First-principles data

Q: What does r2SCAN+rVV10 give for HfO2 (110) [Fm-3m] (distorted by relaxation) deposited on Au (110) [Fm-3m] (remark: an idealized interface; this method failed its lab check)?
A: The high-frequency (clamped-ion) inverse interface capacitance is 1.7 m²/F and the ΔEOT in the optical (ion-clamped) limit is 0.6 Å.

Task: estimate the r2SCAN+rVV10 result for HfO2 (11-1) [P2_1/c] deposited on WSi2 (001) [I4/mmm] (remark: an idealized interface; this method failed its lab check).
Answer: high-frequency (clamped-ion) inverse interface capacitance -1.0 m²/F and ΔEOT in the optical (ion-clamped) limit -0.3 Å

Task: estimate the r2SCAN+rVV10 result for Fm-3m MgO(100) on P-6m2 WC(10-10) (remark: an idealized interface; this method failed its lab check).
Answer: high-frequency (clamped-ion) inverse interface capacitance -1.4 m²/F and ΔEOT in the optical (ion-clamped) limit -0.5 Å

Q: What does r2SCAN+rVV10 give for SiO2 (10-10) [P3_221] deposited on MoN (11-20) [P6_3mc] (remark: an idealized interface; this method failed its lab check)?
A: The high-frequency (clamped-ion) inverse interface capacitance is -1.8 m²/F and the ΔEOT in the optical (ion-clamped) limit is -0.6 Å.

Q: What does r2SCAN+rVV10 give for La2SiO5 (010) [P2_1/c] deposited on HfN (100) [Fm-3m] (remark: carriers leaked into the film; an idealized interface; this method failed its lab check)?
A: The high-frequency (clamped-ion) inverse interface capacitance is -2.5 m²/F and the ΔEOT in the optical (ion-clamped) limit is -0.9 Å.

Task: estimate the r2SCAN+rVV10 result for C (100) [Fd-3m] deposited on TiAl (110) [P4/mmm], which rearranged (remark: an idealized interface; this method failed its lab check).
Answer: high-frequency (clamped-ion) inverse interface capacitance -1.9 m²/F and ΔEOT in the optical (ion-clamped) limit -0.7 Å

Task: estimate the r2SCAN+rVV10 result for Pnma LaYO3(100) on P-6m2 WC(10-10) (remark: an idealized interface; this method failed its lab check).
Answer: high-frequency (clamped-ion) inverse interface capacitance 0.7 m²/F and ΔEOT in the optical (ion-clamped) limit 0.2 Å

Q: What does r2SCAN+rVV10 give for Al2O3 (01-12) [R-3c] deposited on TaC (100) [Fm-3m] (remark: an idealized interface; this method failed its lab check)?
A: The high-frequency (clamped-ion) inverse interface capacitance is 1.2 m²/F and the ΔEOT in the optical (ion-clamped) limit is 0.4 Å.

Task: estimate the r2SCAN+rVV10 result for Fd-3m MgAl2O4(100) on Fm-3m Ir(100) (remark: an idealized interface; this method failed its lab check).
Answer: high-frequency (clamped-ion) inverse interface capacitance 0.8 m²/F and ΔEOT in the optical (ion-clamped) limit 0.3 Å

Q: What does r2SCAN+rVV10 give for Pnma SrZrO3(010) on Pnma SrRuO3(010) (remark: an idealized interface; this method failed its lab check)?
A: The high-frequency (clamped-ion) inverse interface capacitance is 0.0 m²/F and the ΔEOT in the optical (ion-clamped) limit is 0.0 Å.

Q: What does r2SCAN+rVV10 give for La2Si2O7 (001) [P2_1/c] deposited on Ru (10-10) [P6_3/mmc] (remark: an idealized interface; this method failed its lab check)?
A: The high-frequency (clamped-ion) inverse interface capacitance is 2.2 m²/F and the ΔEOT in the optical (ion-clamped) limit is 0.8 Å.

Q: What does r2SCAN+rVV10 give for SiO2 (10-10) [P3_221] deposited on Mo (110) [Im-3m] (remark: an idealized interface; this method failed its lab check)?
A: The high-frequency (clamped-ion) inverse interface capacitance is -2.6 m²/F and the ΔEOT in the optical (ion-clamped) limit is -0.9 Å.

Task: estimate the r2SCAN+rVV10 result for ZrO2 (100) [Pca2_1] deposited on TaC (100) [Fm-3m] (remark: an idealized interface; this method failed its lab check).
Answer: high-frequency (clamped-ion) inverse interface capacitance -0.5 m²/F and ΔEOT in the optical (ion-clamped) limit -0.2 Å

Task: estimate the r2SCAN+rVV10 result for La2Si2O7 (001) [P2_1/c] deposited on TiAl (001) [P4/mmm] (remark: an idealized interface; this method failed its lab check).
Answer: high-frequency (clamped-ion) inverse interface capacitance -0.9 m²/F and ΔEOT in the optical (ion-clamped) limit -0.3 Å

Q: What does r2SCAN+rVV10 give for LaOBr (001) [P4/nmm] deposited on Au (100) [Fm-3m] (remark: an idealized interface; this method failed its lab check)?
A: The high-frequency (clamped-ion) inverse interface capacitance is 2.6 m²/F and the ΔEOT in the optical (ion-clamped) limit is 0.9 Å.

Q: What does r2SCAN+rVV10 give for MgAl2O4 (100) [Fd-3m] deposited on Pd (100) [Fm-3m] (remark: an idealized interface; this method failed its lab check)?
A: The high-frequency (clamped-ion) inverse interface capacitance is 1.6 m²/F and the ΔEOT in the optical (ion-clamped) limit is 0.5 Å.

Task: estimate the r2SCAN+rVV10 result for GeO2 (10-10) [P3_121] deposited on Ru (10-11) [P6_3/mmc] (remark: an idealized interface; this method failed its lab check).
Answer: high-frequency (clamped-ion) inverse interface capacitance -2.3 m²/F and ΔEOT in the optical (ion-clamped) limit -0.8 Å

Q: What does r2SCAN+rVV10 give for AlF3 (10-14) [R-3c] deposited on Al (110) [Fm-3m] (remark: an idealized interface; this method failed its lab check)?
A: The high-frequency (clamped-ion) inverse interface capacitance is -0.2 m²/F and the ΔEOT in the optical (ion-clamped) limit is -0.1 Å.

Task: estimate the r2SCAN+rVV10 result for GeO2 (10-10) [P3_121] deposited on W (110) [Im-3m] (remark: an idealized interface; this method failed its lab check).
Answer: high-frequency (clamped-ion) inverse interface capacitance -2.9 m²/F and ΔEOT in the optical (ion-clamped) limit -1.0 Å

Task: estimate the r2SCAN+rVV10 result for LaAlO3 (110) [Pm-3m] deposited on HfN (100) [Fm-3m] (remark: an idealized interface; this method failed its lab check).
Answer: high-frequency (clamped-ion) inverse interface capacitance 0.7 m²/F and ΔEOT in the optical (ion-clamped) limit 0.3 Å

Q: What does r2SCAN+rVV10 give for C2/c Ta2O5(100) on Fm-3m Rh(111) (remark: an idealized interface; this method failed its lab check)?
A: The high-frequency (clamped-ion) inverse interface capacitance is -1.9 m²/F and the ΔEOT in the optical (ion-clamped) limit is -0.6 Å.

Q: What does r2SCAN+rVV10 give for HfZrO4 (001) [P2_1] deposited on WSi2 (001) [I4/mmm] (remark: an idealized interface; this method failed its lab check)?
A: The high-frequency (clamped-ion) inverse interface capacitance is 0.1 m²/F and the ΔEOT in the optical (ion-clamped) limit is 0.0 Å.

Q: What does r2SCAN+rVV10 give for PbZrO3 (001) [Pbam] (distorted by relaxation) deposited on RuAl (100) [Pm-3m] (remark: an idealized interface; this method failed its lab check)?
A: The high-frequency (clamped-ion) inverse interface capacitance is -0.9 m²/F and the ΔEOT in the optical (ion-clamped) limit is -0.3 Å.

Q: What does r2SCAN+rVV10 give for Pca21 ZrO2(100) on Im-3m W(100) (remark: an idealized interface; this method failed its lab check)?
A: The high-frequency (clamped-ion) inverse interface capacitance is -1.7 m²/F and the ΔEOT in the optical (ion-clamped) limit is -0.6 Å.

Task: estimate the r2SCAN+rVV10 result for HfO2 (11-1) [P2_1/c] deposited on Ta (100) [Im-3m] (remark: an idealized interface; this method failed its lab check).
Answer: high-frequency (clamped-ion) inverse interface capacitance -2.7 m²/F and ΔEOT in the optical (ion-clamped) limit -0.9 Å

Task: estimate the r2SCAN+rVV10 result for HfO2 (001) [P4_2/nmc] (distorted by relaxation) deposited on TaN (100) [Fm-3m] (remark: carriers leaked into the film; an idealized interface; this method failed its lab check).
Answer: high-frequency (clamped-ion) inverse interface capacitance -0.3 m²/F and ΔEOT in the optical (ion-clamped) limit -0.1 Å

Task: estimate the r2SCAN+rVV10 result for Si2CN4 (100) [Aea2] deposited on Au (111) [Fm-3m] (remark: an idealized interface; this method failed its lab check).
Answer: high-frequency (clamped-ion) inverse interface capacitance -3.0 m²/F and ΔEOT in the optical (ion-clamped) limit -1.0 Å

Q: What does r2SCAN+rVV10 give for Pm-3m LaAlO3(110) on Fm-3m Ni(100) (remark: an idealized interface; this method failed its lab check)?
A: The high-frequency (clamped-ion) inverse interface capacitance is -0.3 m²/F and the ΔEOT in the optical (ion-clamped) limit is -0.1 Å.

Q: What does r2SCAN+rVV10 give for Si2CN4 (100) [Aea2] deposited on Pt (111) [Fm-3m] (remark: an idealized interface; this method failed its lab check)?
A: The high-frequency (clamped-ion) inverse interface capacitance is -3.8 m²/F and the ΔEOT in the optical (ion-clamped) limit is -1.3 Å.

Task: estimate the r2SCAN+rVV10 result for LaOF (100) [P4/nmm] deposited on Ta (110) [Im-3m] (remark: an idealized interface; this method failed its lab check).
Answer: high-frequency (clamped-ion) inverse interface capacitance -1.9 m²/F and ΔEOT in the optical (ion-clamped) limit -0.6 Å

Q: What does r2SCAN+rVV10 give for PbZrO3 (001) [Pbam] (distorted by relaxation) deposited on NiAl (110) [Pm-3m] (remark: an idealized interface; this method failed its lab check)?
A: The high-frequency (clamped-ion) inverse interface capacitance is -0.7 m²/F and the ΔEOT in the optical (ion-clamped) limit is -0.2 Å.

Task: estimate the r2SCAN+rVV10 result for YF3 (111) [Pnma] deposited on Ta (110) [Im-3m] (remark: an idealized interface; this method failed its lab check).
Answer: high-frequency (clamped-ion) inverse interface capacitance -0.4 m²/F and ΔEOT in the optical (ion-clamped) limit -0.1 Å